Calculated properties

cubic hafnium(IV) carbide in Fm3̄m, cubic, Mo dissolved, rich limits set by the pure elements or spontaneous vacancies, ignoring other compounds by PBEsol on r²SCAN geometries (remark: not checked against measurements) → equilibrium Ea for interstitial diffusion from the ground-state site, Hf-rich 9.42 eV, equilibrium Ea for interstitial diffusion from the ground-state site, C-rich 10.64 eV
4H-carborundum in P6₃mc, hexagonal, interstitial H complexed with B replacing C, on the quasi-cubic site of C, net spin 1 μB at charge -1 and 0 μB at charge -2 by r2SCAN (remark: one charge is never the lowest (negative U); the pair isn't bound at some charges; one vibration describes it poorly; such barriers missed their lab check, and real ones can be far lower) → ΔEb for electron capture, q = -1 (classical, from potential energy curves along the configuration coordinate) 0.20 eV
half-monolayer (2×1) phase of O in triply coordinated sites on Mo(110), C atom (in C5HF6O2; bonded to O and 2 C; one of 2 alike) of reacted hexafluoroacetylacetone (enol) (split into C5HF6O2 (on Mo) and H (on O)), coverage 0.89 per nm² by RPBE ΔSCF on r²SCAN+rVV10 geometries (remark: not checked against measurements; other products may be lower) → core-level C 1s binding-energy shift (relative to C bonded to O and 2 C in gaseous Hhfac, a mean over 2 such atoms, after adding the adsorbate-free surface's work function) -4.45 eV
F-passivated 2×1 Si(100) surface with each dimer atom capped by a single F, one impact of a neutral 50 eV Ar atom, incident along the normal, aimed at a point 0.1 Å from the middle of the widest gap between the top atoms, on a line that passes 1.89 Å from Si 1.2 Å below the top and 0.15 Å from Si 2.5 Å below the top, slab at 0 K, at the moment of the greatest force on the projectile by r²SCAN molecular dynamics (remark: the slab is thin for this impact; one trajectory, not a mean) → depth z of the projectile (z = 0 at the topmost host atom, z > 0 below) 1.26 Å
β-ZrF4(100), reaction Zr* + 4 F* + 2 NMe3(g) → Zr vacancy + ZrF4(NMe3)2(g) at a top Zr atom (originally bonded to 6 F), 1.54 nm² cell by rev-vdW-DF2//r²SCAN+rVV10 (remark: not checked against measurements) → overall reaction energy per atom removed 0.69 eV
amorphous Ga2O3, Ga atom (bonded to 5 O; to 4 O without the defect; 2.31 Å from the defect) at interstitial H (charge +1; as a hydroxyl; nearest metals Ga at 2.3 Å, Ga at 2.6 Å, Ga at 2.7 Å, Ga at 2.7 Å and Ga at 2.9 Å) by LAK on r²SCAN geometries (remark: such values missed their lab check; a learned potential made the glass; the sign means little, as η is near 1) → ⁷¹Ga NMR quadrupolar coupling parameter C_Q 17.1 MHz
MoSi₂ growth on Si-terminated h-MoSi₂(101̄1) by thermal ALD with sequential Mo(C₆H₆)₂ and SiH₂I₂ pulses, doses: 10 Pa for 2 s then 100 Pa for 10 s, with 5 s purges by a mean-field microkinetic model on r²SCAN+rVV10//rev-vdW-DF2 (worse than guessing on published processes) (remark: this model missed its lab check; the model has no sink for the precursor's carbon, so any that stays limits growth; some by-products' volatility is assumed; saturation is unsure, as dense layers rebuild the surface; no growth of MoSi2; that may be false, as this functional puts deposition too far uphill; the lack of growth may be false, as a ligand can't leave in the model) → net Mo gain per ALD cycle at a substrate temperature of 100 °C 0.00 atoms/nm², net Si gain per ALD cycle at a substrate temperature of 100 °C 0.00 atoms/nm², net Mo gain per ALD cycle at a substrate temperature of 200 °C 0.00 atoms/nm², net Si gain per ALD cycle at a substrate temperature of 200 °C 0.00 atoms/nm²
monoclinic HfO2 in P21/c, Sr on Hf's site, charge -1, spin 1/2, about C1 symmetry, nucleus: O with 1 O at 2.09 Å and 4 Hf at 2.18 to 2.43 Å, 2.09 Å from the atom with the most spin by HSE06 (remark: this charge is never the stable one) → atomic p spin population ρp (PAW sphere) 0.348 electrons
a shorted capacitor of polar (Pca21) Hf0.5Zr0.5O2 (001) on Ti-ended TiN(111) and under Au(111), 8 cation planes thick, ordered alloy, rock-salt TiN and fcc Au strained to fit the film, abrupt single-domain model, polarization counted from cubic fluorite by r²SCAN+rVV10 (remark: not checked against measurements; an electrode reconstructed) → change in mean electron barrier of both interfaces on polarization reversal (Pup − P_down) 1.01 eV, energy difference between the two polarisation directions (upward minus downward) -1.87 J/m², voltage on the top electrode that equalizes the depths of the two ferroelectric wells, to first order 1.70 V
InAlP2 (P-4m2) with Be on 3.12% of the Al sites (3.4×10²⁰ cm⁻³), ordered alloy, periodic array of neutral dopants, at the undoped r2SCAN lattice, no spin-orbit coupling by TASK on r²SCAN geometries (remark: not checked against measurements) → EV − EF 0.153 eV, conduction band minimum relative to the Fermi level 2.709 eV
beta-trisilicon tetranitride, Ge replacing Si complexed with C replacing Si, in its lowest form at each charge by HSE06 (remark: the supercell may bias an open shell's anisotropy; its two charges lie on unlike sites or axes; a charge isn't stable at this strain; not checked against measurements) → Fermi level above EV at which the stable charge state changes between 0 and -1, for a hydrostatic volume change of -1.5% 4.333 eV, ε(0/-1) − E_VBM at +2% biaxial (001) strain 4.074 eV
tetragonal Al₃Hf in I4/mmm, tetragonal, free-standing [001] nanowire (d = 0.63 nm), D022 structure, 16 atoms per repeat, as Al12Hf4 by r2SCAN (remark: not checked against measurements; partly reconstructed from the ideal cut; magnetic here, unlike the bulk, perhaps spuriously) → E − E_bulk per atom at 0 K 1.277 eV per atom, surface excess energy based on nominal area at 0 K 1.88 J/m²
gaseous BrNO, name: nitrosyl bromide by G0W0@ωB97X-D3(BJ)//ωB97X-D3(BJ) → binding energy of occupied level 1 counted down from the HOMO, degenerate levels counted once 10.6 eV, binding energy of occupied level 2 counted down from the HOMO, degenerate levels counted once 10.8 eV, binding energy of occupied level 3 counted down from the HOMO, degenerate levels counted once 18.1 eV, binding energy of occupied level 4 counted down from the HOMO, degenerate levels counted once 18.6 eV
2+/1+ couple of [CuF(H₂O)₅] in water by LC-ωPBE-D3(BJ)/SMD//B3LYP-D4 with no outer waters and a literature proton hydration energy (remark: the same calculation in ωB97M-V/SMD missed its lab check; the method's mean absolute error on like measurements is 0.44 V) → E⁰ vs. standard hydrogen electrode 3.21 V
bare (0001) face of Ru, one impact of a neutral 25 eV O atom, incident along the normal, aimed at a point 0.1 Å from the highest Ru atom, on a line that passes 0.10 Å from Ru at the top and 1.48 Å from Ru 2.0 Å below the top, slab at 0 K by r²SCAN molecular dynamics (remark: not checked against measurements; the pseudopotentials make the closest collision's repulsion too high; one trajectory, not a mean) → KE of reflected O 13.96 eV, O energy retention on reflection 55.8 %, exit angle of the scattered O from the surface normal 14 °, O scattering angle on reflection (0 = undeflected) 166 °
SiO₂(0001) (α-quartz) with a surface hydroxyl density of 9.7 nm⁻² in the form of geminal silanols, etch step (*O)2Si(OH)2 + HF(g) + HF(g) → (*O)2SiF(OH) + HF(g) + H2O(g) (HF replacing OH, with a second HF as the proton's relay), 1.44 nm² cell by RPBE//r²SCAN+rVV10 (remark: not checked against measurements) → coadsorption energy of the two molecules before reaction (negative = bound) -0.60 eV
trigonal tungsten hemicarbide in P3̄1m, trigonal, diffusion of interstitial Re by RPBE on r²SCAN geometries (remark: not checked against measurements) → migration energy in the (001) plane 0.50 eV, migration barrier in all three dimensions 1.54 eV, highest saddle-point energy along the Re diffusion path relative to bulk Re 6.62 eV
cubic ruthenium monosilicide in Pm3̄m, cubic, in shear on (112) along [11-1], other stresses relaxed by PBEsol (remark: past the first instability in r2SCAN) → shear stress based on instantaneous area at a shear strain γ of 14% 16.2 GPa, shear stress based on instantaneous area at a shear strain γ of 17.5% 18.2 GPa, shear stress based on instantaneous area at a shear strain γ of 21% 19.2 GPa, shear stress based on instantaneous area at a shear strain γ of 24.5% 19.7 GPa, shear stress based on instantaneous area at a shear strain γ of 28% 19.5 GPa, shear stress based on instantaneous area at a shear strain γ of 31.5% 19.0 GPa
a-InGaZnO₄ (cooling rate 270 K/ps), Ga atom (bonded to 4 O; 3.51 Å from the defect) at an O vacancy with one H 2.3 Å away (charge -1; as H on metal; the missing O was bonded to 2 In and 2 Zn; the metals nearest to the vacant site are Zn at 1.6 Å, In at 1.8 Å, Zn at 1.9 Å, In at 2.3 Å and Ga at 3.4 Å) by r2SCAN (remark: not checked against measurements; a learned potential made the glass; it may ionize in a larger cell; metals trap two of the electrons, and in HSE06 such forms are almost never as stable as charge +1; without the cell's charged background, about 0.2 eV higher per unit of positive charge; with the core hole its sign may differ) → Ga 1s binding energy shift without final-state effects, relative to the Ga average in the defect-free film -0.16 eV, initial-state Ga 1s core-level binding energy shift relative to the same atom in the defect-free structure -0.02 eV
SiH3CH3 adsorbed on Si-terminated NiSi2(111) precovered with 7.8 CO per nm², 1.15 nm² cell by RPBE//rev-vdW-DF2 (remark: the same calculation in rev-vdW-DF2 missed its lab check on clean surfaces; an adsorbed state may be short-lived; the layer has a lower arrangement that the search missed; the layer is metastable) → adsorption energy E_ads (negative = bound) 0.37 eV, adsorption energy relative to that on the clean surface (positive = destabilized) 0.23 eV
Ga3AlP4 in P-43m, La on Ga's site, an ordered alloy, in the growth that favours it most, with chemical potentials relative to the elements of -2.62 eV for La and -0.05 eV for Ga by r²SCAN with HSE06 band edges (remark: not converged with the cell's size; not checked against measurements) → ΔEf(q = +1) with the Fermi energy at the VBM 2.89 eV, ΔEf(q = 0) with the Fermi energy at the VBM 2.93 eV, ΔEf(q = -2) with the Fermi energy at the VBM 8.28 eV, defect formation energy E^f for a mid-gap Fermi level 2.93 eV
PH* → H* + P* on Al-terminated NiAl(100) by rev-vdW-DF2 (remark: not checked against measurements) → ΔrE for separately adsorbed species -0.63 eV
unsaturated bond on a Ge atom bonded to three other Ge atoms, close to the interface of SiO₂ on Ge(001), 1.1 Å into the Ge from interface 2, total charge 0, reaction: Ge• + HF → Ge-F + H by HISS (remark: one path at one site in one model; not checked against measurements) → EIS − E(DB⁰) − E(HF, gas) -0.30 eV, energy of the final state with respect to the neutral dangling bond plus free HF 1.47 eV, ΔE_rxn (separated reactants → separated products) 1.47 eV
orthorhombic palladium monosilicide in Pnma, orthorhombic, free-standing [100] nanowire (d = 0.45 nm), 6 atoms per repeat, as Pd3Si3 by r2SCAN (remark: not checked against measurements; partly reconstructed from the ideal cut) → E − E_bulk per atom at 0 K 1.327 eV per atom, surface excess energy based on nominal area at 0 K 1.62 J/m²
H GB diffusion in fcc Al (along the Σ3(112)[11̄0] STGB) by RPBE (remark: the same calculation in r2SCAN missed its lab check) → relative energy of substitutional H, referenced to the most stable H state there 0.35 eV, energy of the H interstitial relative to the lowest-energy H configuration there 0.00 eV
NF3 adsorbed on GaN(0001), with OH on three in four of the top Ga atoms and H2O on the rest, coverage 0.95 per nm², intact by r²SCAN+rVV10 (remark: the slab has an unscreened polarization field; the surface is metastable, as it has a lower form; at best metastable, as a reacted form is lower in r2SCAN+rVV10) → shortest O-H···N hydrogen bond length, from surface H to acceptor N 2.20 Å, largest change in d(F–N) from the free to the adsorbed molecule -0.004 Å
bilayer of GaSe-type In2SeTe (Se-In-In-Te from the bottom) in AbbA CaaC stacking, sites lettered from the bottom, anions in capitals by HSE06 on r²SCAN+rVV10 geometries (remark: not checked against measurements) → calculated band gap Eg 1.52 eV
antipolar orthorhombic (Pbca) HfO2 with Y on 6.25% of the cation sites and compensating vacancies on 1.56% of the O sites, clamped to the polar phase's (001) plane at -1% biaxial strain, in its own lowest orientation, one quasi-random Hf30Y2O63 cell by PBEsol (remark: not checked against measurements) → short lattice constant of the pseudocubic cell 4.983 Å, intermediate pseudo-cubic cell parameter 5.097 Å, largest pseudocubic lattice parameter 5.189 Å
amorphous indium-zinc oxide (1:5 In:Zn), In atom (neighbours O at 2.03, 2.10, 2.12 and 2.20 Å; nearest metal Zn at 2.86 Å; 1.77 Å from the defect) with the most spin in its sphere at an O vacancy with one H 3.3 Å away (charge 0; as H on metal; the missing O was bonded to 4 Zn; the metals nearest to the vacant site are In at 1.8 Å, Zn at 2.0 Å, Zn at 2.1 Å, In at 2.5 Å and Zn at 3.4 Å) by r2SCAN (remark: a learned potential made the glass; it may ionize in a larger cell; this form is never the stable one in HSE06) → s-projected atomic spin population (PAW sphere) 0.034 electrons, p-electron spin moment of the atom within its PAW sphere 0.054 electrons, on-site d spin population (PAW sphere) 0.014 electrons
single Se atom on free-standing h-BN (monolayer), four-atom vacancy of one N and its three neighbours, 6 rim–H terminations by r²SCAN+rVV10 (remark: the atom probably desorbs more easily than it passes) → ZPE correction to the penetration barrier, from the adsorbed state 0.00 eV
reactant-side complex (gas-phase ligand exchange, AlH(CH₃)Cl + AlH₃ → AlH₂Cl + AlH₂(CH₃)), singlet by ωB97X-D3(BJ) → Al-C bond length (bond that breaks during the reaction) 1.93 Å, Al-C Mayer bond order (bond broken by the reaction) 1.14, Al-H bond length (bond that breaks during the reaction) 1.73 Å, Al-H Mayer bond order (bond broken by the reaction) 0.47, separation of the aluminum and hydrogen atoms between which the reaction forms a bond 1.73 Å, Al–H Mayer BO (bond made in the reaction) 0.46
reaction TiF4* → TiF3* + F* on Al-terminated γ-TiAl(110) precovered with 3.7 CH3CH(CH2)CH3 per nm², 1.37 nm² cell by harmonic transition-state theory on r²SCAN+rVV10//rev-vdW-DF2 (remark: the same calculation in rev-vdW-DF2 missed its lab check on clean surfaces' barriers; the surface itself rearranges; may include a further rebuilding of the surface; any barrier to entering the layer is left out; the slab's lower magnetic state isn't used; may be too fast, as any rise to the separated fragments isn't counted) → log10 γ (reaction probability per gas-phase collision with the surface, no blocking by the layer, 300 °C) 0.0